Calculated properties

DFT (r2SCAN) predicts that KLiSiP$_2$ in C2/m has an electron effective mass of 0.32 m₀. DFT (r2SCAN) predicts that CaSn$_2$S$_3$ in P$\bar{3}$m1 has an electron effective mass of 0.29 m₀. r2SCAN+rVV10 predicts that Sr$_5$GeSb$_2$ in Pnma has an electron effective mass of 0.60 m₀. r2SCAN+U predicts that Rb$_4$La$_3$CeO$_8$ in R$\bar{3}$m has an electron effective mass of 0.72 m₀. r2SCAN+rVV10 predicts that Ta$_3$Se$_2$ in Aem2 has an electron effective mass of 0.68 m₀. DFT (r2SCAN) predicts that BaCaFeN$_2$ in C2/m has an electron effective mass of 2.70 m₀. DFT (r2SCAN) gives Rb$_2$Ca$_2$(SO$_4$)$_3$ in P2$_1$3 an electron effective mass of 0.54 m₀. r2SCAN+U gives A-site-ordered perovskite TmCu3Fe4O12 in Im-3, cubic an electron effective mass of 13.00 m₀. r2SCAN+rVV10 predicts that Tb$_2$GeBr$_2$ in P$\bar{3}$m1 has an electron effective mass of 0.29 m₀. r2SCAN+rVV10 predicts that Rb$_3$KAu$_6$S$_5$ in P31m has an electron effective mass of 0.64 m₀. r2SCAN+U predicts that TlCoCrF$_6$ in Cm has an electron effective mass of 2.30 m₀. DFT (r2SCAN) predicts that Tl$_2$Cu$_3$PdF$_{12}$ in C2 has an electron effective mass of 5.40 m₀. DFT (r2SCAN) gives Ag$_7$NbS$_6$ in Pc an electron effective mass of 0.31 m₀. DFT (r2SCAN) predicts that Li$_{15}$(NH)$_7$(NH$_2$) in Pc has an electron effective mass of 0.62 m₀. r2SCAN+U+rVV10 predicts that Rb$_2$NaTiCl$_6$ in Immm has an electron effective mass of 3.90 m₀. r2SCAN+rVV10 predicts that MgInGaSe4 in I-4 has an electron effective mass of 0.20 m₀.